Computed values

- ScOs2Ga5 [I4/mmm]: r²SCAN magnetic moment 0.0 μB/atom
- Ba3Fe8Ge3As5 [Amm2]: r²SCAN lead of the best altermagnetic order over the best other 8.1 meV per magnetic atom, mean altermagnetic splitting 0.031 eV, largest altermagnetic splitting 0.33 eV, spin polarisation of a current along its best direction 10 %
- tetragonal La2HfN3Cl [P4/nmm]: GGA-PBE formation energy -1.8 eV/atom
- tetragonal ScNiGe [I4/mmm]: GGA-PBE formation energy -0.5 eV/atom
- LaMn12B6 [R-3m]: LDA volume 10 Å³/atom
- orthorhombic K2CoS2 [Ibam]: r²SCAN formation energy -1.1 eV/atom
- pyrophanite (MnTiO3): r2SCAN+rVV10 density 4.70 g/cm³, energy above competing phases -45 meV/atom, cohesive energy 6.26 eV/atom [observed: density 4.54 g/cm³ (pyrophanite, specific gravity of mineral)]
- Lu13Ni5 [Immm]: r²SCAN density 10.24 g/cm³, cohesive energy 4.62 eV/atom, states at Fermi level 1.061 per eV per atom